crystal  symmetry  case  theory  computed E$_{g}$ [eV]
BaAuIn3  Fmm2  -  vdW-DF2  0.00
Zr5In3  Fmmm  (110) surface, 12.7 Å film  hybrid DFT (HSE06)  0.00
HgZn$_{2}$S$_{2}$Se  P3m1  -  SCAN+rVV10  0.84
PtSnMoS$_{6}$  C2  -  evGW0@r2SCAN  0.51
Rh4Bi3PS4  R3  -  PBE0  1.69
AuAg4  R-3m  -  HSE12s  0.00
In2HfSe3  P21/m  sheet, 2 layers  HISS+SOC  0.90
WCr2  P63/mmc  -  HISS  0.00
NbNi$_{4}$P$_{2}$  P4$_{2}$/mnm  -  DFT (LDA)  0.00
Sr$_{2}$IrO$_{3}$  -  (100) thin film, ca. 7 Å thick, in the ordered crystal's own setting, outermost Ir sites occupied by Co  DFT-PBEsol  0.00
Cr$_{2}$AgS$_{4}$  C2/m  -  hybrid DFT (HSE06)  0.00
Ba$_{2}$Nb$_{2}$O$_{7}$  C2/m  -  hybrid DFT (HSE06)  5.85